Computed values

Q: What does DFT-r2SCAN give for AgCuCl6 (P312)?
A: The density is 3.739 g/cm³, the mean distance to the nearest neighbour is 2.353 Å, the lattice constant a is 5.929 Å, the lattice constant c is 5.604 Å and the mean distance from the Cl site to its 2 nearest neighbours is 2.418 Å.

Task: estimate the DFT-r2SCAN result for ordered In0.6Al0.4As (R3m).
Answer: density 4.906 g/cm³, mean distance to the nearest neighbour 2.538 Å, lattice constant a 4.194 Å, lattice constant c 51.52 Å and mean distance from the As site to its 4 nearest neighbours 2.572 Å

Q: What does r²SCAN+rVV10 give for CrBr2Cl (P1)?
A: The density is 4.075 g/cm³, the mean distance to the nearest neighbour is 2.428 Å, the lattice constant a is 6.164 Å, the lattice constant b is 6.223 Å, the lattice constant c is 7.020 Å and the mean distance from the Cr site to its 6 nearest neighbours is 2.452 Å.

Task: estimate the DFT-r2SCAN result for ordered In0.75Al0.25P0.25Sb0.75 (Amm2).
Answer: density 5.105 g/cm³, mean distance to the nearest neighbour 2.625 Å, lattice constant a 4.447 Å, lattice constant b 8.910 Å, lattice constant c 12.60 Å and mean distance from the P site to its 4 nearest neighbours 2.612 Å

Task: estimate the DFT-r2SCAN result for Ru3Cu2Al5 (P2/m).
Answer: density 7.149 g/cm³, mean distance to the nearest neighbour 2.546 Å, lattice constant a 6.489 Å, lattice constant b 3.049 Å, lattice constant c 6.643 Å and β of the conventional cell 92.54 °

Q: What does DFT-PBEsol give for GeS2 (I41/amd)?
A: The density is 3.669 g/cm³, the mean distance to the nearest neighbour is 2.227 Å, the lattice constant a is 5.017 Å, the lattice constant c is 9.837 Å and the mean distance from the S site to its 3 nearest neighbours is 2.422 Å.
As measured, GeS2 (phase not stated) has a density of 2.94 g/cm³ (287 K).

Q: What does DFT-HSE06 give for ordered AlP0.5As0.25Sb0.25 (Pmm2)?
A: The density is 3.296 g/cm³, the mean distance to the nearest neighbour is 2.436 Å, the lattice constant a is 4.025 Å, the lattice constant b is 8.062 Å, the lattice constant c is 5.691 Å and the mean distance from Al to its 4 nearest neighbours is 2.469 Å.

Task: estimate the DFT-r2SCAN result for ordered LaAl1.5Ga0.5 (Pmm2).
Answer: density 4.698 g/cm³, mean distance to the nearest neighbour 2.810 Å, lattice constant a 4.406 Å, lattice constant b 4.500 Å, lattice constant c 7.637 Å and mean distance from the Ga site to its 3 nearest neighbours 2.528 Å

Q: What does rVV10 give for Sb2SSe2 (C2/m)?
A: The density is 5.123 g/cm³, the mean distance to the nearest neighbour is 2.688 Å, the lattice constant a is 14.02 Å, the lattice constant b is 4.051 Å, the lattice constant c is 10.04 Å and the β of the conventional cell is 99.47 °.

Q: What does DFT-r2SCAN give for CuIr2 (P-3m1)?
A: The density is 18.38 g/cm³, the mean distance to the nearest neighbour is 2.637 Å, the lattice constant a is 2.692 Å, the lattice constant c is 6.450 Å and the mean distance from the Cu site to its 12 nearest neighbours is 2.664 Å.

Q: What does DFT-r2SCAN give for MgSn2 (R-3m)?
A: The density is 5.255 g/cm³, the mean distance to the nearest neighbour is 3.024 Å, the lattice constant a is 4.523 Å, the lattice constant c is 14.00 Å and the mean distance from the Sn site to its 3 nearest neighbours is 3.008 Å.

Task: estimate the r²SCAN+rVV10 result for CoNi3F4Br4 (Cm) (remark: not the ground state).
Answer: density 4.811 g/cm³, mean distance to the nearest neighbour 2.164 Å, lattice constant a 11.24 Å, lattice constant b 6.825 Å, lattice constant c 6.761 Å and β of the conventional cell 122.9 °